Computed values

At the r2SCAN level, the rhombohedral AgPd₂Sc₄(0001) surface (space group R3̄m) (t_film = 7.4 Å) shows a vacuum work function of 2.76 eV.
According to HSEsol, monoclinic CdNa₂SSe₃Si (space group Cm) has a volume of 22.5 Å^3/atom.
According to r2SCAN+rVV10, a Cl-on-S substitution (ClS) in triclinic silver(II) sulfate (space group P1̄) (on 1 of 6 sublattice sites) has an electronic density of states near the Fermi level (within about 0.4 eV) of 0.319 states/eV per atom.
According to r2SCAN, a Pb-on-Hf substitution (PbHf) in tetragonal CCrHfN (space group P4/mmm) (on 1 of 8 sublattice sites) has an a-axis length of 3.183 Å, a lattice parameter c of 4.377 Å, a ⟨d⟩ from the doped site to its 6 NNs of 2.289 Å and a relative variation of the volume per atom of 1.684 %.